{"compound": "Co on Co(0001) by thermal ALD, CoCp(CO)2 pulse then HCOOH pulse", "system": "doses: 10 Pa for 2 s then 100 Pa for 10 s, with 5 s purges", "method": "a mean-field microkinetic model on RPBE//rev-vdW-DF2 (worse than guessing on published processes)", "remark": "this model missed its lab check; the model has no sink for the precursor's carbon, so any that stays limits growth; no growth of Co, with solid C favoured; that may be false, as this functional puts deposition too far uphill", "net GPC (Co, 100 °C) [atoms/nm²]": 0.010, "net GPC (Co, 200 °C) [atoms/nm²]": 0.011, "net GPC (Co, 300 °C) [atoms/nm²]": 0.029}